DFT results

Compound; Symmetry; Theory; Result
C10H18Cl4N4O2W; C2/c, no. 15; r2SCAN+rVV10; "occupation n_2p per C atom 2.8; centre of gravity of the occupied C 2p states with respect to the top of the valence band -5.96 eV; occupation n_2p per O atom 4.2; centre of gravity of the occupied O 2p states with respect to the top of the valence band -4.73 eV; occupation n_3p per Cl atom 5.4; centre of gravity of the occupied Cl 3p states with respect to the top of the valence band -3.52 eV"
LaNi2Sn; Pnma, no. 62; DFT-r2SCAN; "occupation n_5s per Sn atom 1.4; occupied Sn 5s band centre relative to EF -8.21 eV; occupation n_5p per Sn atom 3.0; occupied Sn 5p band centre relative to EF -3.14 eV"